DFT results

PET-OMat-S (machine-learned potential) run on orthorhombic NiCoSi2 [Pmmm, No. 47], aluminum-for-cobalt substitution, -3.6% biaxial strain in the (100) plane, 1/8 doping finished: ΔE_sub = 2.25 eV